Formula	Space group	Case	Theory	Remark	Result
Rh	Fm-3m	free-standing 0.38 nm thick (100) film, 2 atomic layers, 300 K, current along [011]	PBEsol on rescaled r2SCAN geometries	not checked against measurements; functionals differ widely on its moments	ballistic electrical conductance per unit width with a rigid -0.2 eV shift of the Fermi level 12.6 G₀/nm; ballistic electrical conductance per unit width with a rigid -0.1 eV shift of the Fermi level 12.8 G₀/nm; ballistic electrical conductance per unit width with a rigid +0.1 eV shift of the Fermi level 11.4 G₀/nm; ballistic electrical conductance per unit width with a rigid +0.2 eV shift of the Fermi level 9.62 G₀/nm
Ir	Fm-3m, #225	freestanding 1.11 nm thick membrane with (111) surface orientation, made, 5 ML, T = 300 K, I ∥ [10-1]	PBEsol + non-self-consistent spin-orbit coupling on rescaled r2SCAN geometries	not checked against measurements	ballistic conductance divided by width (G_b/W) 25.3 G₀/nm; ballistic Landauer conductance per cross-sectional area G/A 1.77 ×10¹⁵ S/m²; bulk-normalized ballistic conductance per area 0.914; conductivity ratio σ/σ_bulk assuming equal, constant relaxation times 0.679
W	Im-3m, #229	freestanding 0.67 nm thick membrane with (110) surface orientation, made, thickness: 3 atomic layers, top-side adsorbate: ordered N at 7 atoms/nm², temperature: 300 K, transport direction: [001]	PBEsol + non-self-consistent spin-orbit coupling on rescaled r2SCAN geometries	not checked against measurements	ballistic electrical conductance per unit width with a rigid -0.2 eV shift of the Fermi level 7.79 G₀/nm; ballistic electrical conductance per unit width with a rigid -0.1 eV shift of the Fermi level 8.25 G₀/nm; ballistic electrical conductance per unit width with a rigid +0.1 eV shift of the Fermi level 7.07 G₀/nm; ballistic electrical conductance per unit width with a rigid +0.2 eV shift of the Fermi level 6.76 G₀/nm
Al	Fm-3m, #225	freestanding 0.69 nm thick membrane with (111) surface orientation, made, thickness: 3 atomic layers, top-side adsorbate: ordered F at 7.3 atoms/nm², temperature: 300 K, transport direction: [10-1]	r2SCAN	not checked against measurements; partly reconstructed from the ideal cut	ballistic conductance divided by width (G_b/W) 13.4 G₀/nm; ballistic Landauer conductance per cross-sectional area G/A 1.51 ×10¹⁵ S/m²; bulk-normalized ballistic conductance per area 1.10; conductivity ratio σ/σ_bulk assuming equal, constant relaxation times 0.947; G_bal/G_bal,clean along the same crystal direction 1.26
Cu	Fm-3m, #225	freestanding 2.28 nm thick membrane with (110) surface orientation, made, 18 ML, T = 300 K, I ∥ [1-10]	RPBE on rescaled r2SCAN geometries	not checked against measurements	ballistic electrical conductance per unit width with a rigid -0.2 eV shift of the Fermi level 33.5 G₀/nm; ballistic electrical conductance per unit width with a rigid -0.1 eV shift of the Fermi level 33.6 G₀/nm; ballistic electrical conductance per unit width with a rigid +0.1 eV shift of the Fermi level 33.4 G₀/nm; ballistic electrical conductance per unit width with a rigid +0.2 eV shift of the Fermi level 33.4 G₀/nm
MoSi2	I4/mmm, #139	freestanding 1.81 nm thick membrane with (110) surface orientation, made, thickness: 8 atomic layers, top-side adsorbate: ordered H at 5.6 atoms/nm², temperature: 300 K, transport direction: [1-10]	PBEsol on rescaled r2SCAN geometries	not checked against measurements	ballistic conductance divided by width (G_b/W) 5.95 G₀/nm; ballistic Landauer conductance per cross-sectional area G/A 0.255 ×10¹⁵ S/m²; bulk-normalized ballistic conductance per area 2.10; conductivity ratio σ/σ_bulk assuming equal, constant relaxation times 1.72; G_bal/G_bal,clean along the same crystal direction 0.777
CoAl	Pm-3m, #221	freestanding 1.2 nm thick membrane with (110) surface orientation, made, thickness: 6 atomic layers, top-side adsorbate: ordered F at 8.9 atoms/nm², temperature: 300 K, transport direction: [1-10]	RPBE on rescaled PBEsol geometries	not checked against measurements	ballistic electrical conductance per unit width with a rigid -0.2 eV shift of the Fermi level 6.61 G₀/nm; ballistic electrical conductance per unit width with a rigid -0.1 eV shift of the Fermi level 6.33 G₀/nm; ballistic electrical conductance per unit width with a rigid +0.1 eV shift of the Fermi level 4.74 G₀/nm; ballistic electrical conductance per unit width with a rigid +0.2 eV shift of the Fermi level 5.16 G₀/nm
CuAl2	I4/mcm	free-standing 3 nm thick (101) film, 48 atomic layers, both faces Al-terminated and cut 0.34 Å above the next Cu layer, 300 K, current along [010]	r2SCAN	not checked against measurements	ballistic conductance divided by width (G_b/W) 22.1 G₀/nm; ballistic Landauer conductance per cross-sectional area G/A 0.572 ×10¹⁵ S/m²; bulk-normalized ballistic conductance per area 0.617; conductivity ratio σ/σ_bulk assuming equal, constant relaxation times 0.393
TiSi2	Fddd	free-standing 0.62 nm thick (010) film, with a the shortest axis and c the longest, 9 atomic layers, both faces Si-terminated and cut 0.72 Å above the next Ti layer, with 4.9 Cl atoms/nm² adsorbed in an ordered layer on the top face, 300 K, current along [10-1]	PBEsol on rescaled r2SCAN geometries	not checked against measurements	ballistic electrical conductance per unit width with a rigid -0.2 eV shift of the Fermi level 3.18 G₀/nm; ballistic electrical conductance per unit width with a rigid -0.1 eV shift of the Fermi level 2.82 G₀/nm; ballistic electrical conductance per unit width with a rigid +0.1 eV shift of the Fermi level 3.11 G₀/nm; ballistic electrical conductance per unit width with a rigid +0.2 eV shift of the Fermi level 3.67 G₀/nm
RuAl	Pm-3m, #221	freestanding 1.94 nm thick membrane with (100) surface orientation, made, conduction along [010] at 300 K, 13 layers of atoms, each face ending in aluminum	r2SCAN	not checked against measurements	ballistic electrical conductance per unit width with a rigid -0.2 eV shift of the Fermi level 29.7 G₀/nm; ballistic electrical conductance per unit width with a rigid -0.1 eV shift of the Fermi level 27.1 G₀/nm; ballistic electrical conductance per unit width with a rigid +0.1 eV shift of the Fermi level 22.9 G₀/nm; ballistic electrical conductance per unit width with a rigid +0.2 eV shift of the Fermi level 19.8 G₀/nm
Mo	Im-3m, #229	freestanding 1.34 nm thick membrane with (110) surface orientation, made, 6 ML, T = 300 K, I ∥ [001]	r2SCAN	not checked against measurements	ballistic conductance divided by width (G_b/W) 23.4 G₀/nm; ballistic Landauer conductance per cross-sectional area G/A 1.35 ×10¹⁵ S/m²; bulk-normalized ballistic conductance per area 1.10; conductivity ratio σ/σ_bulk assuming equal, constant relaxation times 0.966
Co	Fm-3m, #225	freestanding 0.4 nm thick membrane with (111) surface orientation, made, 2 ML, T = 300 K, I ∥ [1-21]	PBEsol	not checked against measurements	ballistic electrical conductance per unit width with a rigid -0.2 eV shift of the Fermi level 7.25 G₀/nm; ballistic electrical conductance per unit width with a rigid -0.1 eV shift of the Fermi level 6.92 G₀/nm; ballistic electrical conductance per unit width with a rigid +0.1 eV shift of the Fermi level 6.30 G₀/nm; ballistic electrical conductance per unit width with a rigid +0.2 eV shift of the Fermi level 6.05 G₀/nm
Au	Fm-3m, #225	freestanding 0.41 nm thick membrane with (100) surface orientation, made, 2 ML, T = 300 K, I ∥ [001]	RPBE on rescaled r2SCAN geometries	not checked against measurements	ballistic electrical conductance per unit width with a rigid -0.2 eV shift of the Fermi level 5.13 G₀/nm; ballistic electrical conductance per unit width with a rigid -0.1 eV shift of the Fermi level 5.24 G₀/nm; ballistic electrical conductance per unit width with a rigid +0.1 eV shift of the Fermi level 5.46 G₀/nm; ballistic electrical conductance per unit width with a rigid +0.2 eV shift of the Fermi level 5.57 G₀/nm
IrAl	Pm-3m, #221	freestanding 1.12 nm thick membrane with (111) surface orientation, made, conduction along [1-21] at 300 K, 13 layers of atoms, each face ending in aluminum	PBEsol on rescaled r2SCAN geometries	not checked against measurements	ballistic conductance divided by width (G_b/W) 7.56 G₀/nm; ballistic Landauer conductance per cross-sectional area G/A 0.522 ×10¹⁵ S/m²; bulk-normalized ballistic conductance per area 1.60; conductivity ratio σ/σ_bulk assuming equal, constant relaxation times 1.23
MoP	P-6m2, #187	freestanding 0.8 nm thick membrane with (0001) surface orientation, made, conduction along [11-20] at 300 K, 5 layers of atoms, each face ending in phosphorus	PBEsol + non-self-consistent spin-orbit coupling on rescaled r2SCAN geometries	not checked against measurements	ballistic electrical conductance per unit width with a rigid -0.2 eV shift of the Fermi level 10.4 G₀/nm; ballistic electrical conductance per unit width with a rigid -0.1 eV shift of the Fermi level 10.1 G₀/nm; ballistic electrical conductance per unit width with a rigid +0.1 eV shift of the Fermi level 5.72 G₀/nm; ballistic electrical conductance per unit width with a rigid +0.2 eV shift of the Fermi level 3.71 G₀/nm
CoSi2	Fm-3m, #225	freestanding 3.99 nm thick membrane with (111) surface orientation, made, atomic layers: 39, termination: Si on Co (both faces), unrelaxed first interlayer spacing: 0.77 Å, temperature: 300 K, current direction: [10-1]	r2SCAN	not checked against measurements	ballistic conductance divided by width (G_b/W) 38.6 G₀/nm; ballistic Landauer conductance per cross-sectional area G/A 0.751 ×10¹⁵ S/m²; bulk-normalized ballistic conductance per area 0.940; conductivity ratio σ/σ_bulk assuming equal, constant relaxation times 0.782
NiSi	Pnma, #62	freestanding 0.84 nm thick membrane with (001) surface orientation, made, 12 atomic layers, Si termination top and bottom, bulk-truncated d_12(Si–Ni) = 0.59 Å, ordered N adatoms (5.9 nm⁻²) on the top face only, 300 K, I ∥ [100]	r2SCAN	not checked against measurements	ballistic electrical conductance per unit width with a rigid -0.2 eV shift of the Fermi level 4.13 G₀/nm; ballistic electrical conductance per unit width with a rigid -0.1 eV shift of the Fermi level 4.66 G₀/nm; ballistic electrical conductance per unit width with a rigid +0.1 eV shift of the Fermi level 4.54 G₀/nm; ballistic electrical conductance per unit width with a rigid +0.2 eV shift of the Fermi level 4.87 G₀/nm
Nb	Im-3m, #229	freestanding 0.47 nm thick membrane with (110) surface orientation, made, 2 ML, T = 300 K, I ∥ [001]	PBEsol + non-self-consistent spin-orbit coupling on rescaled r2SCAN geometries	not checked against measurements	ballistic electrical conductance per unit width with a rigid -0.2 eV shift of the Fermi level 12.4 G₀/nm; ballistic electrical conductance per unit width with a rigid -0.1 eV shift of the Fermi level 13.0 G₀/nm; ballistic electrical conductance per unit width with a rigid +0.1 eV shift of the Fermi level 11.6 G₀/nm; ballistic electrical conductance per unit width with a rigid +0.2 eV shift of the Fermi level 11.0 G₀/nm
NiAl	Pm-3m	free-standing 1.82 nm thick (110) film, 9 atomic layers, 300 K, current along [1-10]	PBEsol on rescaled r2SCAN geometries	not checked against measurements	ballistic conductance divided by width (G_b/W) 21.3 G₀/nm; ballistic Landauer conductance per cross-sectional area G/A 0.905 ×10¹⁵ S/m²; bulk-normalized ballistic conductance per area 0.877; conductivity ratio σ/σ_bulk assuming equal, constant relaxation times 0.781
Al3Sc	Pm-3m, #221	freestanding 0.94 nm thick membrane with (111) surface orientation, made, 4 ML, T = 300 K, I ∥ [1-21]	PBEsol on rescaled r2SCAN geometries	not checked against measurements	ballistic conductance divided by width (G_b/W) 6.28 G₀/nm; ballistic Landauer conductance per cross-sectional area G/A 0.517 ×10¹⁵ S/m²; bulk-normalized ballistic conductance per area 0.912; conductivity ratio σ/σ_bulk assuming equal, constant relaxation times 0.435
Pt	Fm-3m	free-standing 1.13 nm thick (111) film, 5 atomic layers, 300 K, current along [10-1]	PBEsol + non-self-consistent spin-orbit coupling	not checked against measurements	ballistic electrical conductance per unit width with a rigid -0.2 eV shift of the Fermi level 23.4 G₀/nm; ballistic electrical conductance per unit width with a rigid -0.1 eV shift of the Fermi level 25.4 G₀/nm; ballistic electrical conductance per unit width with a rigid +0.1 eV shift of the Fermi level 20.3 G₀/nm; ballistic electrical conductance per unit width with a rigid +0.2 eV shift of the Fermi level 18.6 G₀/nm
CoSi	P213	free-standing 0.51 nm thick (111) film, 8 atomic layers, unlike faces with the top one Co-terminated and cut 0.71 Å above the next Si layer, 300 K, current along [10-1]	r2SCAN	not checked against measurements; a lower magnetic state may have been missed; magnetic here, unlike the bulk, perhaps spuriously; functionals differ widely on its moments	ballistic electrical conductance per unit width with a rigid -0.2 eV shift of the Fermi level 0.958 G₀/nm; ballistic electrical conductance per unit width with a rigid -0.1 eV shift of the Fermi level 1.43 G₀/nm; ballistic electrical conductance per unit width with a rigid +0.1 eV shift of the Fermi level 1.32 G₀/nm; ballistic electrical conductance per unit width with a rigid +0.2 eV shift of the Fermi level 1.55 G₀/nm
WSi2	I4/mmm, #139	freestanding 0.68 nm thick membrane with (110) surface orientation, made, thickness: 3 atomic layers, top-side adsorbate: ordered Cl at 5.6 atoms/nm², temperature: 300 K, transport direction: [1-10]	r2SCAN	not checked against measurements; magnetic here, unlike the bulk, perhaps spuriously	ballistic conductance divided by width (G_b/W) 4.55 G₀/nm; ballistic Landauer conductance per cross-sectional area G/A 0.517 ×10¹⁵ S/m²; bulk-normalized ballistic conductance per area 3.94; conductivity ratio σ/σ_bulk assuming equal, constant relaxation times 2.19; majority-spin fraction of the ballistic conductance 51 %; G_bal/G_bal,clean along the same crystal direction 0.650
PtAl	P2_13, #198	freestanding 1.46 nm thick membrane with (100) surface orientation, made, slab of 12 atomic layers ending in Al/Pt on each side, both truncated 0.92 Å above the next Al/Pt plane, 300 K, current flow along the in-plane <100> axis of higher conductance	PBEsol + non-self-consistent spin-orbit coupling on rescaled r2SCAN geometries	not checked against measurements	ballistic conductance divided by width (G_b/W) 4.82 G₀/nm; ballistic Landauer conductance per cross-sectional area G/A 0.256 ×10¹⁵ S/m²; bulk-normalized ballistic conductance per area 1.29; conductivity ratio σ/σ_bulk assuming equal, constant relaxation times 1.19
Os	P6_3/mmc, #194	freestanding 0.47 nm thick membrane with (10-10) surface orientation, made, 4 atomic layers thick, both Os surface layers 0.79 Å above the subsurface layer as cut, current in the [1-210] direction at 300 K	RPBE on rescaled r2SCAN geometries	not checked against measurements	ballistic conductance divided by width (G_b/W) 8.71 G₀/nm; ballistic Landauer conductance per cross-sectional area G/A 1.41 ×10¹⁵ S/m²; bulk-normalized ballistic conductance per area 1.21; conductivity ratio σ/σ_bulk assuming equal, constant relaxation times 0.830
WC	P-6m2	free-standing 1.26 nm thick (10-10) film, 10 atomic layers, unlike faces with the top one C-terminated, 300 K, current along [0001]	PBEsol + non-self-consistent spin-orbit coupling on rescaled r2SCAN geometries	not checked against measurements; functionals differ widely on its moments	ballistic conductance divided by width (G_b/W) 9.99 G₀/nm; ballistic Landauer conductance per cross-sectional area G/A 0.616 ×10¹⁵ S/m²; bulk-normalized ballistic conductance per area 2.58; conductivity ratio σ/σ_bulk assuming equal, constant relaxation times 2.06
RhAl	Pm-3m, #221	freestanding 1.04 nm thick membrane with (100) surface orientation, made, conduction along [010] at 300 K, 7 layers of atoms, each face ending in aluminum	RPBE on rescaled r2SCAN geometries	not checked against measurements; the relaxation wasn't fully converged; functionals differ widely on its moments	ballistic conductance divided by width (G_b/W) 10.8 G₀/nm; ballistic Landauer conductance per cross-sectional area G/A 0.789 ×10¹⁵ S/m²; bulk-normalized ballistic conductance per area 1.65; conductivity ratio σ/σ_bulk assuming equal, constant relaxation times 1.06; majority-spin fraction of the ballistic conductance 64 %
ZrN	Fm-3m, #225	freestanding 1.15 nm thick membrane with (100) surface orientation, made, 5 ML, T = 300 K, I ∥ [001]	r2SCAN	not checked against measurements	ballistic electrical conductance per unit width with a rigid -0.2 eV shift of the Fermi level 13.6 G₀/nm; ballistic electrical conductance per unit width with a rigid -0.1 eV shift of the Fermi level 14.2 G₀/nm; ballistic electrical conductance per unit width with a rigid +0.1 eV shift of the Fermi level 14.2 G₀/nm; ballistic electrical conductance per unit width with a rigid +0.2 eV shift of the Fermi level 14.1 G₀/nm
NiSi2	Fm-3m, #225	freestanding 0.45 nm thick membrane with (100) surface orientation, made, conduction along [011] at 300 K, 3 layers of atoms, each face ending in silicon	PBEsol on rescaled r2SCAN geometries	not checked against measurements	ballistic electrical conductance per unit width with a rigid -0.2 eV shift of the Fermi level 8.52 G₀/nm; ballistic electrical conductance per unit width with a rigid -0.1 eV shift of the Fermi level 8.86 G₀/nm; ballistic electrical conductance per unit width with a rigid +0.1 eV shift of the Fermi level 8.76 G₀/nm; ballistic electrical conductance per unit width with a rigid +0.2 eV shift of the Fermi level 8.70 G₀/nm